Computed values

In experiments on unstrained Te (P3121), the electron mass is 0.08 m_e (density-of-states). With DFT-PBE, we obtain for trigonal Te (P3_121) (-0.75% isotropic strain within the (10-10) plane) (remark: doubtful: the gap is so narrow that the bands may be inverted) a CBM effective mass of 0.06 m_e.

Calculations on Ir3NiO6 (iridium nickel oxide) (Cmmm) with DFT (r2SCAN) yield a net magnetic moment μ of 0.20 Bohr magnetons per atom.